The Hᵢ–Ca_Hf pair in monoclinic HfO₂ (space group P2₁/c) (charge 0, spin 1/2, about C1 symmetry, nucleus: Hf with 7 O at 2.04 to 2.24 Å, 3.45 Å from the atom with the most spin, mean of 2 alike) was studied in r2SCAN on HSE06 geometries (remark: this charge is never the stable one; the isotropic part lacks core polarization), where its isotropic hyperfine coupling constant of ¹⁷⁷Hf equals -9.01 MHz and its axial part (A∥ − A_iso)/2 of the ¹⁷⁷Hf hyperfine tensor equals 0.38 MHz.

Hf on Al's site next to Ti on Al's site in wurtzite AlN (space group P63mc) (charge -1, spin 3/2, about C1 symmetry, nucleus: Hf with 4 N at 2.02 to 2.15 Å, part of the defect, 2.75 Å from the atom with the most spin) was studied in DD-PBE0 on HSE06 geometries (remark: hardly checked against measurements for such a metal; the ground state is unsure; the orbital term is left out, and may be large; the isotropic part lacks core polarization), where its isotropic hyperfine coupling constant of ¹⁷⁷Hf equals 53.6 MHz and its axial part (A∥ − A_iso)/2 of the ¹⁷⁷Hf hyperfine tensor equals 9.49 MHz.

The Y_Hf–Si_Hf pair in HfSiO₄ (space group I4₁/amd) (charge -2, spin 1/2, about C1 symmetry, nucleus: Hf with 8 O at 2.03 to 2.31 Å, 3.45 Å from the atom with the most spin) was studied in HSE06 hybrid DFT (remark: the isotropic part lacks core polarization), where its isotropic hyperfine coupling constant of ¹⁷⁷Hf equals -1.66 MHz and its axial part (A∥ − A_iso)/2 of the ¹⁷⁷Hf hyperfine tensor equals -0.04 MHz.

Within PBEsol on HSE06 geometries, the Sr_Hf–Sr_Hf pair in ZrHfO₄ (space group Pc) (polar orthorhombic phase, Hf and Zr in alternate (001) planes, charge -1, spin 1/2, about C1 symmetry, nucleus: Hf with 7 O at 2.04 to 2.28 Å, 3.11 Å from the atom with the most spin) (remark: this charge is never the stable one; the isotropic part lacks core polarization) is found to have an isotropic hyperfine coupling constant of ¹⁷⁷Hf of -5.09 MHz and an axial part (A∥ − A_iso)/2 of the ¹⁷⁷Hf hyperfine tensor of -0.23 MHz.